DFT results

| Crystal | Symmetry | System | Method | Remark | Result |
|---|---|---|---|---|---|
| TiMnTe4 | P-3m1 | Bi substituting for Ti, 1 in 4 | DFT (LDA) | - | DOS near EF (about ±0.4 eV) 0.687 states/eV per atom; spin polarization near EF -25.53 %; net spin magnetic moment per cell 11.41 Bohr magnetons; largest local magnetic moment (spin contribution) 3.029 Bohr magnetons |
| bixbyite Y2O3 | - | As(O), 1 in 24 | hybrid DFT (HSE06) | doubtful: a label or description may not fit the structure that was computed | mean dopant-site bond length (CN = 4) 2.597 Å |